tetragonal ZnSiAs2(110) with a cubic YPd3(100) overlayer, lattice match 2 by r2SCAN+rVV10 (remark: this method failed a lab check: work of separation) => ideal work of separation (W_sep) 2.42 J/m^2
film of CsCl-type TlCl(100) on tetragonal CuBSe2(101) by r2SCAN+rVV10 with HSE06 band edges => valence band offset E_v(TlCl) − E_v(CuBSe2) -0.706 eV, conduction band offset E_c(TlCl) − E_c(CuBSe2) -0.785 eV